Computed values

dissociation of adsorbed MoO₂Cl₂ into adsorbed MoO₂Cl and Cl on NH-precovered Mo(110) (7.1 NH per nm²), 1.12 nm² cell by harmonic transition-state theory on optB88-vdW//rev-vdW-DF2 (remark: the same calculation in rev-vdW-DF2 missed its lab check on clean surfaces' barriers; the layer rearranges into a higher form than its reference, and a lower one may exist; an adsorbed state may be short-lived; it may split as it lands; the layer has a lower arrangement that the search missed; the search may have missed a lower arrangement of the layer; may be too fast, as any rise to the separated fragments isn't counted) → log10 k_fwd (s⁻¹) at 200 °C 10.2, log10 k_fwd (s⁻¹) at 300 °C 10.7, log10 k_fwd (s⁻¹) at 400 °C 11.0
elementary step C₂H₅* + * → C₂H₄* + H* on Rh(111) by harmonic transition-state theory on rev-vdW-DF2 (remark: this method missed its lab check on barriers) → log10 k_fwd (s⁻¹) at 200 °C 9.6, log10 k_fwd (s⁻¹) at 300 °C 10.1, log10 k_fwd (s⁻¹) at 400 °C 10.5, log10 of the reverse reaction rate per site in s⁻¹ at unit coverages and 300 °C 6.4
reaction Ru(EtCp)* → Ru(cyclo[C(CHCH3)CHCHCHCH])* + H* on Ru(0001) by harmonic transition-state theory on RPBE//rev-vdW-DF2 → log10 k_fwd (s⁻¹) at 200 °C 2.3, log10 k_fwd (s⁻¹) at 300 °C 4.0, log10 k_fwd (s⁻¹) at 400 °C 5.3, log10 of the reverse reaction rate per site in s⁻¹ at unit coverages and 300 °C 11.4
ZnF + H → Zn + HF (all species adsorbed on Ir(111)) by harmonic transition-state theory on r2SCAN+rVV10//rev-vdW-DF2 (remark: the same calculation in rev-vdW-DF2 missed its lab check on barriers; the saddle is only one stage's, and another may be higher; DFT didn't follow the whole path) → log10 of the forward rate coefficient in s⁻¹ per surface site at 200 °C, for unit coverages of the reactants 2.3, log10 of the forward rate coefficient in s⁻¹ per surface site at 300 °C, for unit coverages of the reactants 4.4, log10 of the forward rate coefficient in s⁻¹ per surface site at 400 °C, for unit coverages of the reactants 5.9, log10 of the reverse reaction rate per site in s⁻¹ at unit coverages and 300 °C 13.1